YSc6InN8 (Cmmm) by HSE06 -> computed maximum gap around the Fermi energy 1.481 eV, computed highest occupied to lowest unoccupied eigenvalue gap 1.481 eV
TaWS4 (P-6m2, No. 187), neutral vacant W site, 24-atom host supercell by optB88-vdW -> electronic DOS in a window of about ±0.4 eV centered on the Fermi energy 0.640 states/eV per atom
ordered Si0.5Ge0.25Sn0.25 (R3m, No. 160), (11-20) face, 4.1 Å film with H-terminated surfaces by PBEsol -> ionization energy 4.98 eV
W2S3Se (P21/m), sheet, 2 layers by optB86b-vdW -> ionization energy 5.64 eV
Si2CGe (R3m), neutral Ge vacancy (site 2 of 2), 32-atom cell, from the pure elements by PET-OMat-S (machine-learned potential) -> formation energy E_f -0.42 eV
AlCo (P-6m2), (11-20) surface, 6.8 Å film by PBEsol -> surface formation energy 2.26 J/m²
BiSbS3 (Cm, No. 8) by PBE+D3(BJ) -> volume 24.2 Å^3/atom
Na2CdCl4 (Pbam, No. 55), (010) face, 5.9 Å thin film by HSE06@PBE -> EA 2.62 eV
Ta3B4 (Immm, No. 71), neutral vacant B site (3-fold site), 35-atom simulation cell, B-rich chemical potentials by PBEsol -> formation energy E_f 1.04 eV
K2O6BrCl (R3m, No. 160) by SevenNet-0 (machine-learned potential) -> formation enthalpy -0.74 eV atom⁻¹
Cu6Br5Cl (P31m) by PBE -> directionally averaged hole effective mass (harmonic mean) 0.556 m_e, formation energy referenced to the P63mc phases of CuCl and CuBr 1.825 meV per atom
RuAl2 (P4/mmm, No. 123), Ge substitutional on Al, 1 in every 16 substituted by PBEsol -> electronic DOS in a window of about ±0.4 eV centered on the Fermi energy 0.373 states/eV per atom
HfZrNb2O8 (P422) by AM05 (remark: doubtful) -> electronic DOS in a window of about ±0.4 eV centered on the Fermi energy 0.561 states/eV per atom
YTlGe (Cmcm, No. 63), (010) face, 20.7 Å thin film by revPBE (remark: doubtful: it includes the strain energy of another functional's geometry) -> surface formation energy 0.77 J/m²
ordered Ge0.5Sn0.5O2 (P21/c, No. 14), (001) face, 10.3 Å thin film by PBEsol -> computed lowest direct bandgap 1.028 eV
D019 Mg3Sn, (0001) face, 12.9 Å thin film by PBEsol (remark: doubtful) -> electronic DOS in a window of about ±0.2 eV centered on the Fermi energy 0.408 states/eV per atom